Computed values

According to HSE06 hybrid DFT, Sn on Hf's site next to Y on Hf's site in monoclinic HfO2 in P21/c (charge +1, spin 1, about C1 symmetry, nucleus: O with 3 Hf at 2.05 to 2.21 Å, 2.59 Å from the atom with the most spin) has a principal ¹⁷O hyperfine value (smallest in size) of -0.23 MHz, a principal ¹⁷O hyperfine value (middle in size) of -0.53 MHz, a principal ¹⁷O hyperfine value (largest in size) of -25.7 MHz and a core-polarization part of the isotropic ¹⁷O hyperfine coupling of 7.16 MHz.